With rev-vdW-DF2, we obtain for NEt3 adsorbed on TiN(111), with a full layer of O in the places of the next N (molecular adsorption, coverage 1.08 nm⁻²) (remark: an idealized termination; a bond of the surface opens) a length of the shortest adsorbate-to-surface N-Ti bond of 2.16 Å.